First-principles data

| formula | symmetry | case | method | remark | result |
|---|---|---|---|---|---|
| fully passivated Ge(100)-2×1 with one SH on each dimer atom along one side of the row and one H on each along the other | - | gain peak (mostly the Ge-H stretch of GeH bonded to three Ge) in the infrared difference spectrum (after less before, reacting groups only, field normal to the surface, 20 cm-1 line width) of the step S-H* + MoO2Cl2 → S-MoO2Cl* + HCl, 1.3 nm² cell | r2SCAN+rVV10 | not checked against measurements; the product may have lower forms | infrared intensity gained (per cell, as that of one line of the same height) 8.7 km/mol |
| monoclinic ZrO₂ | P2₁/c, #14 | N interstitial defect (Nᵢ), net spin 0 μB at charge -1 and 1 μB at charge -2 | HISS | one charge is never the lowest (negative U) | mass-weighted displacement ΔQ between the charge states (-1/-2) 7.22 amu^½ Å; largest displacement of an atom between the charge states (-1/-2) 1.24 Å |
| rhombohedral perovskite LaAlO₃ | - | H–N complex (Hᵢ–N_O), in its lowest form at each charge | DFT-r2SCAN | rough, as the host's stress is far from linear; the pair may not be bound; not checked against measurements | lowest principal value of the elastic dipole (positive if it expands the crystal) (charge -2, Fermi level at the valence band top) 3.6 eV; middle principal value of the elastic dipole (positive if it expands the crystal) (charge -2, Fermi level at the valence band top) 14.2 eV; highest principal value of the elastic dipole (positive if it expands the crystal) (charge -2, Fermi level at the valence band top) 18.6 eV |
| short-circuited metal-insulator-metal stack (metal: W(110), insulator: wurtzite Al₀.₆₇Sc₀.₃₃N(0001)) | - | 8 cation planes thick, ordered alloy with zigzag chains of the rarer cation, bcc W strained to fit the film, abrupt single-domain model, with 1 N added for each outermost cation at its top interface, polarized away from the top interface | r2SCAN+rVV10 | the same calculation in HSE06 missed its lab check; an electrode reconstructed | electron barrier (interface that the polarization points away from) 2.40 eV; electron barrier (interface that the polarization points toward) 1.33 eV; hole barrier (interface that the polarization points away from) 0.61 eV; hole barrier (interface that the polarization points toward) 1.68 eV |
| 4H-SiC (0001) bearing a single OH on each uppermost Si atom | - | ordered monolayer of the aminosilane C11H19NSi (O-H* + R-SiMe2(NMe2) → O-SiMe2R* + HNMe2, R = benzyl), 2.04 molecules per nm², 1 per cell | r2SCAN+rVV10 on rev-vdW-DF2 geometries | not checked against measurements; on the hexagonally stacked one of this polytype's two terraces | reaction energy per molecule (from the uncoated surface and the gas, negative if favourable) -0.66 eV |
| amorphous In-Ga-O with In:Ga = 1:2 | - | O atom (neighbours Ga at 1.86 Å (which has 4 O), Ga at 1.86 Å (4 O), In at 2.19 Å (5 O); 3.72 Å from the defect) at an O vacancy (charge 0; the missing O was bonded to 1 In and 2 Ga; nearest metals Ga at 1.6 Å, In at 1.7 Å, Ga at 1.9 Å, Ga at 3.0 Å and Ga at 3.4 Å), 1 eV broadening, energy scale calibrated to ZnO's measured peak | r2SCAN with half a core hole | not checked against measurements; a learned potential made the glass | peak cross-section of the O K-edge absorption (1st of 5 peaks) 0.93 Mb; peak cross-section of the O K-edge absorption (2nd of 5 peaks) 0.97 Mb; peak cross-section of the O K-edge absorption (3rd of 5 peaks) 1.17 Mb; peak cross-section of the O K-edge absorption (4th of 5 peaks) 0.64 Mb; peak cross-section of the O K-edge absorption (5th of 5 peaks) 0.53 Mb |
| wurtzite AlN | - | Zn–Be complex (Zn_Al–Be_Al), charge +1, spin 3/2, about Cs symmetry | DD-PBE0 on HSE06 geometries | a lower, rearranged state exists; a state with opposed spins is lower; the ground state is unsure | net spin on all the Al atoms 0.01 electrons; net spin on all the Be atoms 0.01 electrons; net spin on all the N atoms 2.87 electrons; net spin on all the Zn atoms 0.10 electrons |
| amorphous SiO₂ with a surface OH density of 4.1 nm⁻² | - | band of the symmetric Si-O stretch of OH bonded to Si (one mode per cell) at the reacting site before the step O-H* + (O)2Hf(C5H5)(NMe2)* → (O)3Hf(C5H5)* + HNMe2 (earlier: HfCp(NMe2)3 binds at O-H and loses NMe2 as HNMe2, then the grafted group loses NMe2 as HNMe2 to another O-H), 1.5 nm² cell | rev-vdW-DF2 | one small patch, and a learned potential made the glass | mean length of the stretching bonds 1.642 Å |
| β-Ga2O3 | C2/m | C on O's site next to Si on Ga's site, charge 0, spin 1/2, on the Ga site with 4 O at a mean 1.84 Å and the O site with 3 Ga at a mean 1.87 Å, about C1 symmetry, nucleus: Si with 3 O at 1.67 to 1.68 Å and 1 C at 1.77 Å, part of the defect, 1.77 Å from the atom with the most spin | DD-PBE0 on HSE06 geometries | - | net spin on the atom (in its Voronoi cell) 0.029 electrons |
| unmodified tantalum (110) | - | ordered monolayer of the alkyne C10H18 (R-C≡CH → RCC* + ½ H2, R = octyl), 4.35 molecules per nm², 1 per cell | rev-vdW-DF2 | not checked against measurements | reaction energy per molecule (from the uncoated surface and the gas, negative if favourable) -4.56 eV; reaction energy per area (from the uncoated surface and the gas, negative if favourable) -19.8 eV/nm²; work function of the uncoated surface 5.03 eV |
| wurtzite GaN | P6₃mc, #186 | vacancy–P complex (V_N–P_N), net spin 1 μB at charge +2 and 0 μB at charge +1 | DFT-r2SCAN | one charge is never the lowest (negative U); one charge would lose its carrier to a band; such barriers missed their lab check, and real ones can be far lower | classical capture barrier from the configuration-coordinate curves (hole capture at charge +1) 0.24 eV |
| third intermediate in the aqueous oxidation of the Si-Si bond of SiF3-SiF3 (a cluster model of silicon) by peracetic acid | - | 3 further explicit waters, etchant at 1 mol/L, multistep oxidation; at this point: with the bond whole | ωB97M-V/SMD//B3LYP-D4 | - | Si-Si Wiberg bond order (bond to the leaving group) 0.77; intrinsic atomic orbital charge on the central Si 1.52 e; intrinsic atomic orbital charge on the leaving Si 1.59 e |